1. CeB4O6(OH)2Cl [Cc]: r2SCAN+U electric field gradient Vzz at Cl 3.81 ×10²¹ V/m², Cl-site field-gradient asymmetry parameter 1, absolute value of the nuclear quadrupole coupling constant of chlorine 7.53 MHz, frequency of the uppermost Cl NQR line 4.35 MHz
2. SnGa₂Y₂ [No. 127]: r²SCAN electric field gradient Vzz at Y -6.99 ×10²¹ V/m², Y-site field-gradient asymmetry parameter 0.69, electric field gradient Vzz at Ga -7.96 ×10²¹ V/m², Ga-site field-gradient asymmetry parameter 0.75, absolute value of the nuclear quadrupole coupling constant of gallium 32.9 MHz, frequency of the uppermost Ga NQR line 17.9 MHz
3. β-Pd₃Mg: r²SCAN electric field gradient Vzz at Mg 0.00 ×10²¹ V/m², electric field gradient Vzz at Pd -4.35 ×10²¹ V/m², Pd-site field-gradient asymmetry parameter 0.00, absolute value of the nuclear quadrupole coupling constant of palladium 69.4 MHz, frequency of the uppermost Pd NQR line 20.8 MHz
4. Cu₂Ba [No. 191]: r²SCAN electric field gradient Vzz at Ba -6.93 ×10²¹ V/m², Ba-site field-gradient asymmetry parameter 0.00, absolute value of the nuclear quadrupole coupling constant of barium 39.5 MHz, frequency of the uppermost Ba NQR line 19.8 MHz, electric field gradient Vzz at Cu 4.87 ×10²¹ V/m², Cu-site field-gradient asymmetry parameter 0.00